Simulation summary

Task: estimate the DFT (PBEsol) result for Nb<sub>5</sub>MoSi<sub>2</sub> (space group P-4m2, no. 115) (in the V<sub>5</sub>MoSi<sub>2</sub> lattice).
Answer: mean nearest-neighbour distance 2.408 Å and average nearest-neighbor distance at the 14-coordinate Nb site 2.731 Å

Task: estimate the r2SCAN meta-GGA result for Ti<sub>3</sub>GeO (space group Pm-3m, no. 221) (in the Ti<sub>3</sub>PbO lattice).
Answer: mean nearest-neighbour distance 2.303 Å and average nearest-neighbor distance at the 12-coordinate Ge site 3.008 Å

Q: What does HSE06 hybrid DFT give for CaV<sub>2</sub>O<sub>6</sub> (space group P4/mmm, no. 123) (in the CaTa<sub>2</sub>O<sub>6</sub> lattice)?
A: The mean nearest-neighbour distance is 2.026 Å and the average nearest-neighbor distance at the 6-coordinate V site is 1.965 Å.

Q: What does DFT (PBEsol) give for MnCo<sub>2</sub>InN (space group P4/mmm, no. 123) (uniaxial ε_[001] = +1.6%, ε<sub>⊥</sub> = 0)?
A: The mean nearest-neighbour distance is 2.079 Å, the minimum distance from N to its nearest neighbors is 1.917 Å and the distance from N to its farthest first-shell neighbor is 1.930 Å.